Computed values

r2SCAN+rVV10 gives antiperovskite Sc3InB in Pm-3m a computed band gap of 0.00 eV.